Calculated properties

compound, system, theory, remark, result
ZnBr2 (CdI2 type) on SnSe2 as a parallel bilayer in the eclipsed AbC AbC stacking, "stacking notation starts at the bottom, capitals mark anions, common in-plane lattice imposed on the layers", DFT (LDA), not checked against measurements, "interlayer distance between facing atomic planes 3.051 Å; out-of-plane potential difference (top minus bottom, in vacuum) 140.1 mV; in-plane rigid-layer mode frequency 15.4 1/cm; interlayer breathing mode frequency in the rigid-layer approximation 27.9 1/cm"
monoclinic hafnium oxide, "complex formed by a Si-for-Hf substitution and a Si-for-Hf substitution, M_tot = 1 μ_B at q = -1, M_tot = 0 μ_B at q = -2", DD-r2SCAN, one charge is never the lowest (negative U), "generalized coordinate change ΔQ, charge states -1/-2 2.24 amu^½ Å; largest single-atom relaxation between charge states -1 and -2 0.19 Å"